Computed values

Compound & Symmetry & Case & Functional & Result & observed \\
\hline
O4SeZn & F-43m & - & r2SCAN meta-GGA & net magnetization 0.00 Bohr magnetons per atom & - \\
AsPRu & P2/m & - & DD-r2SCANH with spin-orbit coupling & computed bandgap 0.55 eV & AsPRu (phase not stated): optical gap = 0.8 eV (298 K, approximate, sintered powder, diffuse reflectance) \\
zirconium platinum antimonide (Zr6PtSb2) & P-62m & (10-10) surface & r2SCAN meta-GGA & surface energy γ 1.65 J/m² & - \\
SrBiO2Cl & Cmcm & - & r2SCAN meta-GGA & ΔHf -2.23 eV atom⁻¹ & - \\